Calculated properties

According to PBEsol ΔSCF on r2SCAN+rVV10 geometries, a Xe atom (no bond to the surface) of reacted XeF2 (split into Xe (with no bond to the surface) and 2 × F (on Si)) on Cl-capped Si(111) with Cl bonded 1:1 to the top-layer Si atoms (coverage = 0.87/nm2) (remark: its lab check passed, but had no case like this; other products may be lower) has an E_B(Xe 3d5/2) (adsorbate-free surface E_vac = 0, calibrated to one experimental line) of 675.10 eV.